Calculated properties

Q: What does r2SCAN+SOC give for the (010) surface of Pd3Te2 (space group Ibam) (21.9 Å film) (remark: doubtful: it includes the strain energy of another functional's geometry)?
A: The E_surf is 0.4 J m⁻².

Task: estimate the MEAM (force field) result for the (110) surface of MnFeNi2 (space group Pmmm) (6.0 Å film) (remark: not the ground state).
Answer: E_surf 1.7 J m⁻²

Task: estimate the SOGGA result for Nb3Ga2C (001) (space group P4132) (d_slab = 5.3 Å) (remark: doubtful: it includes the strain energy of another functional's geometry).
Answer: E_surf 2.8 J m⁻²

Task: estimate the HSE06 result for Ra2AsI (11-20) (space group R-3m) (d_slab = 4.9 Å).
Answer: E_surf 0.4 J m⁻²

Task: estimate the PBEsol result for SrAu6Si (11-20) (space group R-3m) (d_slab = 10.1 Å).
Answer: E_surf 1.0 J m⁻²

Task: estimate the r2SCAN+rVV10 result for Sr2Ni3 (10-10) (space group P-3m1) (d_slab = 7.0 Å).
Answer: E_surf 1.2 J m⁻²

Task: estimate the r2SCAN result for the (110) surface of ThNiSi (space group I41md) (4.3 Å film).
Answer: E_surf 1.5 J m⁻²

Task: estimate the PBEsol result for the (100) surface of BaIn2Te4 (space group P4/nbm) (12.7 Å film).
Answer: E_surf 0.2 J m⁻²

Task: estimate the BEEF-vdW result for TaRh2 (100) (space group Cmmm) (d_slab = 5.8 Å) (remark: doubtful: it includes the strain energy of another functional's geometry).
Answer: E_surf 2.6 J m⁻²

Q: What does PBEsol give for Mg3Y3Rh2Zn (10-10) (space group P-62m) (d_slab = 19.2 Å)?
A: The E_surf is 1.3 J m⁻².

Task: estimate the r2SCAN result for the (10-10) surface of YSc2S3 (space group P-3m1) (6.4 Å film).
Answer: E_surf 1.2 J m⁻²

Q: What does PET-OMat-S (machine-learned potential) give for VRu4Ge3 (100) (space group I4/mmm) (d_slab = 4.2 Å)?
A: The E_surf is 1.4 J m⁻².

Task: estimate the r2SCAN+rVV10 result for Pd2AsSe (001) (space group P21/c) (d_slab = 14.2 Å) (remark: doubtful: it includes the strain energy of another functional's geometry).
Answer: E_surf 1.1 J m⁻²

Task: estimate the r2SCAN+rVV10 result for Sc2GeTe (11-20) (space group P63/mmc) (d_slab = 4.0 Å) (remark: doubtful: it includes the strain energy of another functional's geometry).
Answer: E_surf 1.1 J m⁻²

Task: estimate the LDA result for Fe2NiB (100) (space group Pnma) (d_slab = 7.9 Å) (remark: doubtful: it includes the strain energy of another functional's geometry).
Answer: E_surf 3.9 J m⁻²

Q: What does HSE06 give for SnCoGe (110) (space group F-43m) (d_slab = 6.2 Å) (remark: doubtful: it includes the strain energy of another functional's geometry)?
A: The E_surf is 1.1 J m⁻².

Task: estimate the optPBE-vdW result for NbReS2Te2 (110) (space group Imm2) (d_slab = 15.3 Å) (remark: doubtful: it includes the strain energy of another functional's geometry).
Answer: E_surf 0.5 J m⁻²

Q: What does LDA give for TlAlPo2 (101) (space group I4/mcm) (d_slab = 10.7 Å)?
A: The E_surf is 0.5 J m⁻².

Q: What does r2SCAN give for the (10-10) surface of PdPtSb2 (space group P-3m1) (3.6 Å film)?
A: The E_surf is 0.7 J m⁻².

Q: What does PET-MAD-S 1.6 (machine-learned potential) give for the (101) facet of zinc aluminum selenide (ZnAl2Se4) (space group I-42m) (d_slab = 9.7 Å)?
A: The E_surf is 0.6 J m⁻².

Q: What does PBEsol give for orthorhombic perovskite cadmium metastannate (001) (d_slab = 11.0 Å)?
A: The E_surf is 1.2 J m⁻².

Q: What does r2SCAN give for TiNbC2 (110) (space group P4/mmm) (d_slab = 8.8 Å)?
A: The E_surf is 1.5 J m⁻².

Task: estimate the PET-MAD-S 1.6 (machine-learned potential) result for YInV2O8 (100) (space group I-4m2) (d_slab = 7.0 Å).
Answer: E_surf 0.6 J m⁻²

Task: estimate the r2SCAN-L result for the (11-20) surface of ScCo2ZnGe2 (space group P-3m1) (7.9 Å film) (remark: doubtful: it includes the strain energy of another functional's geometry).
Answer: E_surf 1.5 J m⁻²

Task: estimate the PET-MAD-S 1.6 (machine-learned potential) result for the (010) facet of silver gallium oxide (AgGaO2) (space group Pna21) (d_slab = 10.6 Å).
Answer: E_surf 1.2 J m⁻²

Task: estimate the r2SCAN+rVV10+SOC result for the (110) surface of Y4CN (space group Imma) (10.0 Å film) (remark: doubtful: it includes the strain energy of another functional's geometry).
Answer: E_surf 1.1 J m⁻²

Q: What does PET-MAD-S 1.6 (machine-learned potential) give for PtAu3 (11-20) (space group P-6m2) (d_slab = 7.0 Å)?
A: The E_surf is 1.3 J m⁻².

Q: What does PBEsol give for Rb2NaMnO4 (010) (space group P21/m) (d_slab = 14.9 Å)?
A: The E_surf is 0.4 J m⁻².

Q: What does r2SCAN give for Sc2CuGa2 (100) (space group P4/mbm) (d_slab = 12.9 Å)?
A: The E_surf is 1.6 J m⁻².

Task: estimate the BEEF-vdW result for the (010) surface of CaLa2HfO6 (space group P21/c) (6.0 Å film) (remark: doubtful: it includes the strain energy of another functional's geometry).
Answer: E_surf 1.0 J m⁻²

Task: estimate the HSE06 result for Fe7Co2 (0001) (space group P-3m1) (d_slab = 7.3 Å) (remark: doubtful: it includes the strain energy of another functional's geometry).
Answer: E_surf 2.6 J m⁻²

Q: What does r2SCAN+SOC give for CsCl-type VRu (110) (d_slab = 8.4 Å)?
A: The E_surf is 2.4 J m⁻².